Calculated properties

We ran RPBE on a Si dangling bond (backed by two Si and one O) near the interface of SiO2 on Si(001) (1.2 Å into the Si from interface 1, total charge 0, reaction: Si• + HCl → Si-Cl + H) (remark: one path at one site in one model; the released atom ends up bonded, not free; an end point may not be fully relaxed; the path dips below its start; the path dips below its end; not checked against measurements) and found that its reaction energy is -0.95 eV.